When the YB₂/ZnS(110) contact is calculated with r2SCAN, the interface energy is -0.23 J/m².
When the Er/InAlP₂(110) contact is calculated with r2SCAN, the interface energy is -3.97 J/m².
When the Re/Ge(111) contact is calculated with r2SCAN, the interface energy is 1.30 J/m².
We ran r2SCAN on the Zr₂Ni/CdS(0001) contact and found that its interface energy is -1.17 J/m².